{"compound": "amorphous organosilicate dielectric (SiCOH) with a CH₂ bridge fraction of 0.25 (model composition Si₃₂C₁₆O₄₈H₃₂)", "system": "reaction Si-C + H2S → Si-SH + H-C of one molecule with one Si-C bond, at one 1.85 Å bond picked as typical, with the attacked Si bonded to 2 O and 2 C, and the leaving C to 2 H and 2 Si at angles of 110°, 110° and 111° to the bond", "method": "r2SCAN+rVV10", "remark": "barely checked against measurements; the glass is a bond-switching model; probably about 0.2 eV too low, to judge by coupled cluster on molecules", "transition-state energy (relative to the free gas and the empty glass) [eV]": 2.19, "activation barrier (from the molecule's lowest state beside the bond) [eV]": 2.78}
{"compound": "reaction LaCl₂(NiPr₂)(g) + e⁻ → LaCl₂⁻(g) + NiPr₂(g)", "method": "PBE0-D3(BJ)//ωB97X-D3(BJ)", "remark": "not checked against measurements", "thermochemical threshold energy at 0 K [eV]": 2.54}